First-principles data

| Compound | Space group | System | Theory | Result |
|---|---|---|---|---|
| HfZrO | P3m1 | - | HISS+SOC | volume per atom 15.5 Å³ per atom |
| Zr2TiN3 | P-62c | - | PBEsol+DMFT | largest persistent d-electron local moment in the paramagnet 0.126 Bohr magnetons; largest equal-time local magnetic moment of any d shell 1.376 Bohr magnetons; mass enhancement m*/m 1.064 |
| TiVC (11-20) | R3m | film thickness 7.5 Å | GGA-PBEsol | surface energy per unit area 3.33 J/m2 |
| InSnSb (11-20) | R3m | film thickness 8.5 Å | r²SCAN | surface energy per unit area 0.37 J/m2 |